Calculated properties

When SiI2OCH(CH3)2 on the Si-terminated (021) facet of TiSi2 in the C49 structure (axis convention a < c < b) is calculated with rev-vdW-DF2, the shortest Si(adsorbate)–Si(surface) bond length is 2.34 Å, the C-C bond length of the adsorbed species is 1.52 Å, the intra-adsorbate C–O bond length is 1.47 Å, the intra-adsorbate O–Si bond length is 1.64 Å and the maximum Si–I bond distance in the adsorbate is 2.51 Å. When SiH2SiH2(ads) on hex. MoSi2(10-11) (Si-term.) is calculated with rev-vdW-DF2 (remark: some starts fell apart, so it may be short-lived), the shortest Si(adsorbate)–Si(surface) bond length is 2.35 Å, the minimum adsorbate–surface Si–Mo distance is 2.54 Å, the minimum adsorbate–surface H–Mo distance is 1.82 Å, the minimum adsorbate–surface H–Si distance is 1.65 Å, the maximum Si–H bond distance in the adsorbate is 1.72 Å and the Si-Si bond length of the adsorbed species is 2.33 Å. When SiCl2I on Si-terminated tetragonal WSi2(112) is calculated with rev-vdW-DF2, the shortest Si(adsorbate)–Si(surface) bond length is 2.34 Å, the maximum Cl–Si bond distance in the adsorbate is 2.08 Å and the intra-adsorbate Si–I bond length is 2.48 Å. When SiBrI adsorbate on NbSi2(10-12), Si-terminated is calculated with rev-vdW-DF2 (remark: some starts fell apart, so it may be short-lived), the shortest Si(adsorbate)–Si(surface) bond length is 2.41 Å, the minimum adsorbate–surface Si–Nb distance is 2.52 Å, the minimum adsorbate–surface I–Nb distance is 3.01 Å, the intra-adsorbate Br–Si bond length is 2.26 Å and the intra-adsorbate Si–I bond length is 2.66 Å. We ran rev-vdW-DF2 on SiH3 on the Ni/Si-terminated (111) surface of NiSi at an initial CH3 coverage of 5.2 nm⁻² (simulation cell of 1.16 nm² in the surface plane) and found that its shortest Si(adsorbate)–Si(surface) bond length is 2.32 Å, its minimum adsorbate–surface Si–Ni distance is 2.34 Å, its minimum adsorbate–surface H–Ni distance is 1.62 Å and its maximum Si–H bond distance in the adsorbate is 1.61 Å. When SiCl2SiCl3 adsorbate on NiSi2(111), Si-terminated is calculated with rev-vdW-DF2, the shortest Si(adsorbate)–Si(surface) bond length is 2.36 Å, the maximum Cl–Si bond distance in the adsorbate is 2.08 Å and the Si-Si bond length of the adsorbed species is 2.36 Å. We ran rev-vdW-DF2 on SiCl2N(CH3)2 adsorbed on Si-terminated ZrSi2(021) (axes c < a < b) and found that its shortest Si(adsorbate)–Si(surface) bond length is 2.33 Å, its minimum adsorbate–surface Cl–Zr distance is 2.97 Å, its intra-adsorbate C–N bond length is 1.46 Å, its intra-adsorbate N–Si bond length is 1.71 Å and its maximum Si–Cl bond distance in the adsorbate is 2.12 Å. We ran r²SCAN+rVV10 on Si2Cl6 adsorbed on bare Si(100), with buckled dimers (p(2×2)) (coverage 0.85 per nm², intact) (remark: at best metastable, as a reacted form is lower in r2SCAN+rVV10) and found that its shortest bond length between adsorbate Si and surface Si is 2.35 Å, its shortest Cl-Si bond length between adsorbate and surface is 2.24 Å, its largest Δr(Si–Cl) upon adsorption is 0.304 Å and its largest adsorption-induced change in Si-Si bond length is 0.145 Å.